Calculated properties

## amorphous InGaZnO4 of low density (5.53 g/cm³), O atom (bonded to 3 In and 1 Ga at 2.11 to 2.23 Å), defect-free, quenched sample 8
HSE06 on r2SCAN geometries results
remark: such values missed their lab check; a learned potential made the glass
¹⁷O quadrupolar coupling constant C_Q: -2.43 MHz